Calculated properties

Within ωB97M-V//ωB97X-D3(BJ), the gas-phase dissociation Pt(MeCp)Me2⁻ → PtMe2 + MeCp⁻ (remark: not checked against measurements) is found to have a dissociation energy (T = 0 K) of 2.33 eV.
Within ωB97M-V//ωB97X-D3(BJ), the gas-phase dissociation SiMe2(NH2)⁺ → SiMe(NH2) + CH3⁺ (remark: not checked against measurements) is found to have a dissociation energy (T = 0 K) of 6.16 eV.